Simulation summary

dissociation of adsorbed CFCOH into adsorbed CFCO and H on Ru(0001) | harmonic transition-state theory on rev-vdW-DF2 (remark: this method missed its lab check on barriers) | 200 °C forward rate constant, log10(k/s⁻¹) 3.7 | 300 °C forward rate constant, log10(k/s⁻¹) 5.4 | 400 °C forward rate constant, log10(k/s⁻¹) 6.6 | log10 of the reverse reaction rate per site in s⁻¹ at unit coverages and 300 °C 1.8 | log10 of the probability of reaction per surface impingement from the gas at 300 °C 0.0
dissociation of adsorbed BHI into adsorbed BH and I on Mo(110) | harmonic transition-state theory on RPBE//rev-vdW-DF2 (remark: no saddle, as the path falls straight to the products) | 200 °C forward rate constant, log10(k/s⁻¹) 12.0 | 300 °C forward rate constant, log10(k/s⁻¹) 12.0 | 400 °C forward rate constant, log10(k/s⁻¹) 12.1 | log10 of the reverse reaction rate per site in s⁻¹ at unit coverages and 300 °C 4.2
the reaction Ir(MeCp)(cod)* → Ir(cod)* + (MeCp)* on Ir(111) precovered with 0.6 (MeCp) per nm², 1.61 nm² cell, cod: 1,5-cyclooctadiene | harmonic transition-state theory on r2SCAN+rVV10//rev-vdW-DF2 (remark: the same calculation in rev-vdW-DF2 missed its lab check on clean surfaces' barriers; the saddle is mainly another motion than the bond's breaking; may be too fast, as any rise to the separated fragments isn't counted) | 200 °C forward rate constant, log10(k/s⁻¹) 3.1 | 300 °C forward rate constant, log10(k/s⁻¹) 4.9 | 400 °C forward rate constant, log10(k/s⁻¹) 6.2
reaction Al(Me-amd)* → Al* + Me-amd* on Ni(111), Me-amd: N,N'-dimethylacetamidinate | harmonic transition-state theory on RPBE//rev-vdW-DF2 (remark: DFT didn't follow the whole path) | 200 °C forward rate constant, log10(k/s⁻¹) -9.1 | 300 °C forward rate constant, log10(k/s⁻¹) -5.7 | 400 °C forward rate constant, log10(k/s⁻¹) -3.3 | log10 of the reverse reaction rate per site in s⁻¹ at unit coverages and 300 °C 11.5
dissociation of adsorbed CH₃ into adsorbed CH₂ and H on Rh(211) | harmonic transition-state theory on RPBE//rev-vdW-DF2 | 200 °C forward rate constant, log10(k/s⁻¹) 9.4 | 300 °C forward rate constant, log10(k/s⁻¹) 10.0 | 400 °C forward rate constant, log10(k/s⁻¹) 10.5 | log10 of the reverse reaction rate per site in s⁻¹ at unit coverages and 300 °C 8.9